DFT results

We ran HSE06 ΔSCF on an O atom (bonded to 2 Si at 1.61 to 1.63 Å with an angle of 149°; 3.4 Å from the defect's centre; 1.4 Å into the amorphous SiO2 from the interface) at an O vacancy (charge 0; 4.6 Å into the amorphous SiO2 from the interface) in a stack of HfO2 (monoclinic, (001) orientation) on SiO2 (amorphous) (remark: atoms' shifts narrowly missed their lab check; one small model of the interface) and found that its change in the same atom's O 1s binding energy on introducing the defect is 0.02 eV.